Simulation summary

product complex of the gas-phase oxygen transfer MoBr4 + N2O → MoOBr4 + N2, spin multiplicity 3 by ωB97X-D3(BJ) => length of the N–O bond that is cleaved in the reaction 4.66 angstrom, MBO(N–O) for the bond broken during the reaction 0.00, r_Mo–O (bond formed during the reaction) 1.62 angstrom, Mayer bond order for the molybdenum–oxygen bond established in the course of the reaction 2.21